DFT results

reaction Mo(EtCp)* + O* → Mo* + cyclo[C(CH2CH3)(O)CHCHCHCH]* on Mo(110) by RPBE//rev-vdW-DF2 (remark: this method puts whole depositions too far uphill) => reaction energy at infinite separation of the adsorbed species 1.26 eV
a-SiO2 slab with 4.1 surface OH per nm², reaction [C4H9O3P]H* + Hf(NEtMe)4 → [C4H9O3P]Hf(NEtMe)3* + HNEtMe (Hf(NEtMe)4 = tetrakis(ethylmethylamido)hafnium) at a full inhibitor layer of butylphosphonic acid (bound by BuPO3H2 + OH* → PC4H10O3* + H2O; 3.4 per nm²), slab cell with a surface area of 1.45 nm² by HSE06-D3(BJ)//r²SCAN+rVV10 (remark: not checked against measurements; a chelated product may be lower; one patch of a glass that a learned potential made; the slab has a lower form) => energy change of reaction from isolated reactants to adsorbed products -1.81 eV, overall energy change of reaction from isolated reactants to isolated products -1.52 eV